Calculated properties

Calculations on HfCl4 adsorbed on a full inhibitor layer of aniline (bound by aniline + OH* → C6H6N* + H2O; 4.5 per nm²) on a-Al2O3 (7.2 OH/nm²) (1.11 nm² periodic slab model) with HSE06-D3(BJ)//r2SCAN+rVV10 (remark: not checked against measurements; one patch of a glass that a learned potential made; the slab has a lower form) yield a molecular adsorption energy (negative if bound) of -0.44 eV.
Calculations on bis(ethylbenzene)molybdenum adsorbed on a full inhibitor layer of butanal (bound by butanal → C4H7O* + ½ H2; 5.9 per nm²), less one molecule per cell, on pristine Mo(110) (1.54 nm² periodic slab model) with optB88-vdW//r2SCAN+rVV10 (remark: not checked against measurements) yield a molecular adsorption energy (negative if bound) of -0.88 eV.
Calculations on bis(ethylcyclopentadienyl)ruthenium adsorbed on a full inhibitor layer of bis(dimethylamino)dimethylsilane (bound by SiMe2(NMe2)2 → SiC4H12N* + C2H6N*; 1.1 per nm²) on clean TiN(100) (1.78 nm² periodic slab model) with rev-vdW-DF2//r2SCAN+rVV10 (remark: not checked against measurements) yield a molecular adsorption energy (negative if bound) of -0.65 eV.
Calculations on tetrakis(tert-butoxo)hafnium adsorbed on a full inhibitor layer of acetylacetone (enol) (bound by Hacac + NH2* → C5H7O2* + NH3; 3.4 per nm²) on amorphous Si3N4 with 4.3 NH2 and 4.3 NH per nm² (1.16 nm² cell) with optB88-vdW//r2SCAN+rVV10 (remark: not checked against measurements; crowded by its periodic images; one patch of a glass that a learned potential made; the slab has a lower form) yield a molecular adsorption energy (negative if bound) of -1.40 eV.